formula; symmetry; case; theory; remark; result
alpha-Zr2N2S; -; -; PET-OMAD-S (machine-learned potential); -; "elastic constant C44 98.16 GPa; Poisson's ratio (Hill average) 0.277; longitudinal speed of sound in a polycrystal 6.979 km/s; transverse speed of sound in a polycrystal 3.874 km/s; elastic Debye temperature 530.5 K"
triclinic VKOBr3Cl; P1; -; r2SCAN+rVV10; without LO-TO splitting; highest zone-center phonon 971 cm⁻¹
trigonal SnTaZrSe6; P3m1; -; hybrid DFT (HSE06); -; calculated band gap 0.00 eV
tetragonal ZnLiRbS2; I-4m2; -; DFT (PBEsol); -; volume 20.8 Å³ per atom
SrAlGaS4; I222; -; hybrid DFT (HSE06); -; "highest zone-centre vibration of the computed cell 478.7 cm⁻¹; energy of mixing from SrAl2S4 and SrGa2S4 in the I422 structure 0.807 meV/atom"
tetragonal Re2NbZr; P4/mmm; shear strain of +1.12% between the [100] and [001] directions; PBEsol+SOC; -; calculated band gap 0.00 eV
Lu2O2Te; P-3m1; -0.5% biaxial strain in the (10-10) plane; DFT (r2SCAN); -; lowest optical phonon at the zone centre (negative if imaginary) 99.73 cm⁻¹
Pb2Sn2SeSTe2; Pm; -; DFT (r2SCAN); doubtful: the cells may differ in a second way, such as a distortion that only some of them made, so their differences needn't come from the stated change; highest zone-centre vibration of the computed cell 175.0 cm⁻¹